{"compound": "monoclinic Ca2Ni3O8(110) slab", "space_group": "#12", "system": "d_slab = 5.0 Å", "method": "HSEsol", "electron affinity (EA) [eV]": 4.46}